- KSrSiTe₃ (110) surface (#12): DFT-r2SCAN E_surf 0.30 J/m2
- Al3F11 (I41/amd), (112) surface: DFT-r2SCAN (remark: may be polar) E_surf 1.08 J/m2
- YMg₃N₃ (10-10) surface (#194): DFT-r2SCAN E_surf 1.41 J/m2
- ZnTi₂O₄ (10-11) surface (#160): DFT-r2SCAN E_surf 1.17 J/m2
- Ge₃TeSe₂ (11-20) surface (#156): r²SCAN+D4 E_surf 0.39 J/m2
- Hf₃Hg₂N₂ (10-17) surface (#166): DFT-r2SCAN E_surf 1.09 J/m2
- CaTiO3 (R-3), (0001) surface: DFT-r2SCAN E_surf 1.02 J/m2
- Ir₃Si₄ (210) surface (#62): DFT-r2SCAN E_surf 1.52 J/m2
- Al₃SbP₂ (103) surface (#113): r²SCAN+rVV10 E_surf 0.94 J/m2
- Zr₆In₂N (111) surface (#225): DFT-r2SCAN E_surf 1.54 J/m2
- Ca5Mg4V6O24 (I4122), (100) surface: DFT-r2SCAN (remark: may be polar) E_surf 1.16 J/m2
- MgAlO(BO3) (Pnma), (110) surface: DFT-r2SCAN E_surf 1.17 J/m2